Computed values

r2SCAN on HSE06 geometries predicts that gold on the germanium site (AuGe) in rutile germanium(IV) oxide (P4₂/mnm, tetragonal) (charge 0, spin 1/2, about C2h symmetry, nucleus: O with 3 Ge at 1.88 to 1.90 Å, 4.34 Å from the atom with the most spin, mean of 2 alike) (remark: in a test radical the isotropic part was over 25% off the all-electron value) has an isotropic ¹⁷O hyperfine constant A_iso of -7.54 MHz and a ¹⁷O dipolar hyperfine coupling T (A∥ = a_iso + 2T) of -0.97 MHz.
r2SCAN+rVV10//rev-vdW-DF2 predicts that HfNF* → HfN* + F* on the Hf/N-terminated HfN(100) surface (remark: the same calculation in rev-vdW-DF2 missed its lab check) has an energy barrier for the surface reaction from the adsorbed initial state of 1.20 eV.
PBEsol predicts that the band of the Si-H stretch of SiH bonded to three Si (4 modes per cell) at the reacting site after the step Si-H* + MoOCl4 → Si-MoOCl3* + HCl on Si(100)-(2×1):H with one H bonded to each Si of every dimer (1.2 nm² cell) (remark: the product may have lower forms) has a mean internuclear distance r of the bonds taking part in the stretch of 1.504 Å.
r2SCAN predicts that an O atom (bonded to 3 In and 1 Zn; 2.76 Å from the defect) at an O vacancy holding one H (charge +1; as H on metal; the missing O was bonded to 2 In, 1 Ga and 1 Zn; nearest metals Ga at 1.7 Å, In at 2.2 Å, In at 2.3 Å, Zn at 2.7 Å and Ga at 3.2 Å) in amorphous oxide with a metal composition of In:Ga:Zn = 3:1:1 (remark: such values missed their lab check; a learned potential made the glass; includes a lasting rearrangement of the glass) has a ¹⁷O quadrupolar coupling constant C_Q of -2.58 MHz and a quadrupole asymmetry parameter η of 0.30.